[r2SCAN-D4//ωB97X-D3(BJ)] gas-phase dissociative ionization e⁻ + Y(OH)(OiPr)2 → Y(OiPr)2⁺ + OH + 2 e⁻ (remark: not checked against measurements): thermochemical onset at 0 K = 10.37 eV
[r²SCAN] In-Ga-Zn oxide (amorphous, 5:1:3 metal atomic ratio), In atom (bonded to 5 O; 3.90 Å from the defect) at an O vacancy holding two H (charge +2; as one H on metal and a hydroxyl; the missing O was bonded to 2 In, 1 Ga and 1 Zn; nearest metals In at 2.2 Å, Zn at 2.2 Å, In at 2.3 Å, Ga at 2.3 Å and In at 3.4 Å) (remark: not checked against measurements; a learned potential made the glass; without the cell's charged background, about 0.2 eV higher per unit of positive charge; with the core hole its sign may differ): initial-state chemical shift of the In 1s binding energy from its mean in the defect-free film = 0.33 eV, defect-induced initial-state shift in the In 1s binding energy of the same atom = 0.10 eV
[r2SCAN ΔSCF] amorphous Ga2O3 (a-Ga2O3), Ga atom (with a share of the trapped electrons; neighbours O at 1.81, 1.85, 1.87 and 1.94 Å; nearest metal Ga at 2.77 Å; 3.61 Å from the defect) at an O vacancy (charge 0; the missing O was bonded to 3 Ga; nearest metals Ga at 2.1 Å, Ga at 2.1 Å, Ga at 2.3 Å, Ga at 3.0 Å and Ga at 3.2 Å) (remark: not checked against measurements; a learned potential made the glass): ΔE_B(Ga 2p) with respect to the pristine-film Ga average = -0.61 eV
[PBE0-D3(BJ)/SMD//B3LYP-D4 with no outer waters] aqueous conversion of [Zr(HPO4)(OH)(H2O)4]⁺ (pentagonal bipyramidal, singlet, ligand bound by 2 phosphoryl O, protonated at phosphoryl O) to [Zr(HPO4)(OH)(H2O)5]⁺ (dodecahedral, singlet, ligand bound by 2 phosphoryl O, protonated at phosphoryl O), balanced by liquid water; ligand, in any protonation state: phosphate (remark: not checked against measurements): change in standard Gibbs free energy at 25 °C = 23.8 kJ/mol
[G0W0@ωB97X-D3(BJ)//ωB97X-D3(BJ)] gaseous AlBrI, name: bromoiodoaluminium (remark: not checked against measurements): IE of occupied level 7, numbered from the top with degenerate levels merged = 12.1 eV, IE of occupied level 8, numbered from the top with degenerate levels merged = 13.8 eV, IE of occupied level 9, numbered from the top with degenerate levels merged = 14.3 eV, IE of occupied level 10, numbered from the top with degenerate levels merged = 21.3 eV, IE of occupied level 11, numbered from the top with degenerate levels merged = 24.1 eV
[r²SCAN] Sn segregated at the Σ9 (114)[1-10] symmetric tilt grain boundary in fcc Rh, area per solute atom of 1.23 nm² (remark: not checked against measurements; the host has moments that may be an artifact; the fracture surfaces are metastable): free surface segregation energy E_seg (bulk Rh substitutional reference, as-cleaved solute site, exothermic negative) = -0.92 eV
[binary-encounter-Bethe (BEB) theory on G0W0 levels//ωB97X-D3(BJ)] gaseous NiI, name: nickel monoiodide (remark: not checked against measurements): σ_max (total electron-impact ionization) = 8.85 Å², electron ionization (EI) cross-section peak energy = 80 eV
[transition-state theory on ωB97M-V//r2SCAN+rVV10] hydroxylated monoclinic HfO2(-111), with 2.3 terminal OH, 2.3 bridging OH and 2.3 H2O per nm², reaction O-H* + SiH3(NiPr2) → O-SiH3* + HNiPr2 (first ligand exchange), 1.31 nm² cell (remark: r2SCAN+rVV10 missed its lab check on barriers; a higher saddle may lie on the way; the products lie above the transition state): log10(k/s⁻¹) from the adsorbed state at 100 °C = 6.9, log10(k/s⁻¹) from the adsorbed state at 200 °C = 7.9, log10(k/s⁻¹) from the adsorbed state at 300 °C = 8.6, log10(k/s⁻¹) from the adsorbed state at 400 °C = 9.0
[r2SCAN+rVV10] BaTiO3/BaSnO3 superlattice (perovskite structure, (001) orientation), 2/2 layers, free-standing relaxed cell, Amm2 space group (remark: not checked against measurements): mean bond distance around Ba = 2.875 Å, shortest Ba–ligand distance = 2.773 Å, CN_eff(Ba) = 11.9, maximum displacement of barium atoms from their ideal sites = 0.12 Å, mean bond distance around Ti = 1.931 Å, shortest Ti–ligand distance = 1.850 Å
[PW6B95-D3(BJ)//ωB97X-D3(BJ)] RhCl(CO)2 + PH3 → RhH(PH2)Cl(CO)2 (gas phase, oxidative addition) (remark: the same calculation in ωB97M-V missed its lab check on activation energies): Δ‡H at 298 K (singlet PES, referenced to separated reactants) = -35.4 kJ/mol
[RPBE//rev-vdW-DF2] Al(CH3)3Cl* → Al(CH3)3* + Cl*, Al/Cu-terminated θ-CuAl2(101) (remark: only an estimate, as no saddle converged): barrier height from the adsorbed reactant to the transition state = 0.09 eV
[r²SCAN] alpha-GaN, F atom occupying a N lattice site neighboring a Li atom occupying a Ga lattice site, charge 0, atom: F with 3 Ga at 2.11 to 2.16 Å and 1 Li at 2.23 Å, part of the defect: ground-state partial charge on fluorine from Bader analysis = -0.82 e